First-principles data

With HSE12s, we obtain for CaLaRu2Sn2 in #99 an elastic stiffness c33 of 101.1 GPa, an elastic stiffness c44 of 21.53 GPa, a ν_VRH of 0.269, a longitudinal wave speed cL in a polycrystal of 4.182 km s⁻¹, a transverse wave speed cT in a polycrystalline solid of 2.350 km s⁻¹ and a θD from elastic constants of 268.7 K.
With BEEF-vdW, we obtain for HfSnPtSe6 in #149 a formation energy from the elements of -0.61 eV/atom.
With HSEsol, we obtain for SnSi6C in #111 a volume of 18.3 A^3/atom.
With PBEsol, we obtain for SnGeO4 in I-4m2 (at 10 GPa) a lowest Γ-point phonon frequency excluding acoustic modes (imaginary reported as negative) of 162.5 cm-1.
Calculations on CsRb2MgBr5 in #71 (biaxially strained by +1.5% in the (100) plane) with r2SCAN yield a computed minimum vertical band gap of 4.486 eV.
Calculations on Hf2CrIn in #123 (+1.6% axial strain in the [100] direction) with r2SCAN (remark: without LO-TO splitting) yield a highest phonon wavenumber at q = 0 (without LO–TO splitting) of 217 cm-1.
With PBEsol, we obtain for TiPdSi in #186 a DOS near EF (about ±0.2 eV) of 0.393 states/eV per atom, an isotropic shear modulus μ (Hill approximation) of 70.39 GPa, a VRH-averaged elastic modulus E of 184.6 GPa, an elastic stiffness c11 of 297.1 GPa, an elastic stiffness c12 of 154.3 GPa and an elastic stiffness c13 of 107.9 GPa.
With HSE03, we obtain for RbAcSeTe in #160 a computed Eg of 2.57 eV.